Computed values

ZrNi2Si2 (I4/mmm) was studied in r2SCAN meta-GGA, where its shear modulus equals 89.6 GPa and its Young's modulus equals 231 GPa. Lu5Re2C7 (Cmmm) was studied in r2SCAN meta-GGA, where its shear modulus equals 111.2 GPa and its Young's modulus equals 276 GPa.